compound & space group & case & method & remark & result \\
\hline
CH$_3$C(C)CHC(C)CH$_3$(ads) → CH$_3$C(C)CH(ads) + CH$_3$CC(ads) on N-covered Ru(0001), initial N coverage 3.9 atoms nm⁻² & - & 1.02 nm² of surface per periodic cell & r²SCAN+rVV10//rev-vdW-DF2 & not checked against measurements; the layer rearranges into a higher form than its reference, and a lower one may exist; the search may have missed a lower arrangement of the layer & reaction energy (each species adsorbed separately) 0.77 eV \\
cubic tungsten (W) & Im$\bar{3}$m & freestanding 1.19 nm thick membrane with (111) surface orientation, made, number of atomic layers N = 13 & r2SCAN & not checked against measurements & excess energy over the bulk crystal (0 K) 0.644 eV/atom; excess energy per nominal surface area (0 K) 3.85 J/m² \\
gas-phase reaction [Ge(NEt2)2]2 → 2 Ge(NEt2)2 & - & - & ωB97M(2)//PBE0-D3(BJ) & not checked against measurements & dissociation enthalpy at 298 K 72.3 kJ/mol \\
TaSi2 & P6222 & Au on Si's site, rich limits set by the pure elements or spontaneous vacancies, ignoring other compounds & RPBE on r²SCAN geometries & not checked against measurements & solution energy (Ta-rich, Au from bulk Au) 0.70 eV; solution energy (Si-rich, Au from bulk Au) 1.37 eV \\
H$_2$O(ads) on dehydrated amorphous SiO$_2$, 1.4 free OH per 100 Å², strained Si exposed & - & coverage 0.69 per nm², reacted: split into OH (on Si) and H (on O), 1 O-H bond opened & r²SCAN+rVV10 & this method missed its lab check; one small patch, and a learned potential made the glass; the surface is metastable, as it has a lower form; other products may be lower & reactive adsorption energy from the gas (negative if exothermic) -2.02 eV \\
interstitial B at the coincidence interface of Si-terminated CoSi2(111) with β-Si3N4(0001) & - & lowest-energy interstitial position, area per solute 0.49 nm², commensurate at 4:1 surface cells, twist angle of 0°, in-plane strains of -1.2% and -1.2% in Si$_3$N$_4$ & r2SCAN & not checked against measurements; an idealized interface, with no sites tried inside the Si3N4 & segregation energy from an interstitial site in bulk CoSi2 (negative if bound) -1.32 eV \\
amorphous Si$_3$N$_4$ with surface densities of 4.3 NH$_2$ and 4.3 NH per nm² & - & MoO2Cl2 adsorbed on a full inhibitor layer of 1,2,4-triazole (bound by triazole + NH2* → C2H2N3* + NH3; 3.4 per nm²), less one molecule per cell,, cell footprint 1.16 nm² & transition-state theory on ωB97M-V//r²SCAN+rVV10 & not checked against measurements; one patch of a glass that a learned potential made; the slab has a lower form; with estimated vibrations & Arrhenius activation energy of molecular desorption (400 °C) 1.59 eV; log10 of the rate constant of molecular desorption in s⁻¹ (250 °C) 2.8; log10 of the rate constant of molecular desorption in s⁻¹ (400 °C) 6.2; log10 of the rate constant of molecular desorption in s⁻¹ (550 °C) 8.4 \\
(0 1 $\bar{1}$)/($\bar{4}$ 5 $\bar{1}$) asymmetric tilt grain boundary with a 49.1° misorientation about [111] in fcc Rh & - & - & r2SCAN & - & excess volume per area 0.30 Å; shortest Rh-Rh distance 2.44 Å \\
amorphous In-Zn oxide (In:Zn = 1:3) & - & O atom (neighbours Zn at 1.97 Å (which has 4 O), Zn at 2.05 Å (4 O), In at 2.15 Å (4 O), In at 2.21 Å (6 O); 3.51 Å from the defect) at an O vacancy (charge +1; the missing O was bonded to 1 In and 3 Zn; nearest metals In at 1.9 Å, Zn at 2.0 Å, Zn at 2.1 Å, Zn at 2.3 Å and Zn at 3.4 Å) & LAK on r²SCAN geometries & not checked against measurements; a learned potential made the glass; it may ionize in a larger cell; this form is never the stable one in HSE06 & isotropic ¹⁷O hyperfine coupling -30.2 MHz; principal ¹⁷O hyperfine value (smallest in size) -23.6 MHz; principal ¹⁷O hyperfine value (middle in size) -23.8 MHz; principal ¹⁷O hyperfine value (largest in size) -43.3 MHz \\
B3-type GaN with Lu at 50% cation-site occupancy & - & fully relaxed, single Ga$_{24}$Lu$_{24}$N$_{48}$ SQS & HSE06 on r²SCAN+rVV10 geometries & not checked against measurements & energy relative to the wurtzite phase 114.8 meV per formula unit \\
BN & F-43m & Sb on B's site, charge +2, no free-carrier scattering, 1e20 defects/cm³ & HSE06 (partly with r²SCAN force constants) + T-matrix and Boltzmann transport & the same calculation in r2SCAN missed its lab check on dopants that give free carriers; the defect's scattering is probably a little low; from a small supercell, whose images affect the defect strongly & mean phonon-defect scattering rate (3 THz) 3.6 ns⁻¹; mean phonon-defect scattering rate (4 THz) 24 ns⁻¹; mean phonon-defect scattering rate (6 THz) 970 ns⁻¹; mean phonon-defect scattering rate (8 THz) 120 ns⁻¹; mean phonon-defect scattering rate (12 THz) 75 ns⁻¹; mean phonon-defect scattering rate (16 THz) 100 ns⁻¹ \\
N occupying the oxygen site in amorphous 10:1:1 In-Ga-Zn oxide & - & In–O bond distances of 2.07, 2.10 and 2.16 Å at this oxygen site before the defect is introduced & HSE06 (relaxed in HSE06) & a learned potential made the glass; not checked against measurements, and a related check on crystals missed; the RPA puts such levels lower in energy; one site in one model & transition level below conduction band (+1/-1) 0.20 eV \\